Computed values

| Crystal | Functional | Remark | Result |
|---|---|---|---|
| reaction Ti(N(CH3)2)2N* → Ti(N(CH3)2)2* + N* on N/Ti-terminated TiN(100) | rev-vdW-DF2 | the program warned about an electronic state | Ti-N distance in the transition state (breaking bond) 3.05 Å; magnitude of the transition state's imaginary frequency (rigid slab) 86 cm-1; net Bader charge on the adsorbate in the transition state -0.69 e; zero-point correction to the forward barrier -0.04 eV |
| reaction Ti(N(CH3)2)2* + H* → Ti(N(CH3)2)* + HN(CH3)2* on Al-terminated γ-TiAl(110) | rev-vdW-DF2 | the saddle is only one stage's, and another may be higher; DFT didn't follow the whole path | Ti-N distance in the transition state (breaking bond) 2.04 Å; N-H distance in the transition state (forming bond) 1.44 Å; magnitude of the transition state's imaginary frequency (rigid slab) 1117 cm-1; net Bader charge on the adsorbate in the transition state -0.30 e; zero-point correction to the forward barrier -0.03 eV |
| reaction Ti(CH3NCH2)(N(CH3)2)2(Cp)* → Ti(N(CH3)2)2(Cp)* + CH3NCH2* on Si-terminated C49-TiSi2(021) (axes a < c < b) | rev-vdW-DF2 | - | Ti-N distance in the transition state (breaking bond) 3.39 Å; magnitude of the transition state's imaginary frequency (rigid slab) 121 cm-1; net Bader charge on the adsorbate in the transition state -1.71 e; zero-point correction to the forward barrier 0.00 eV |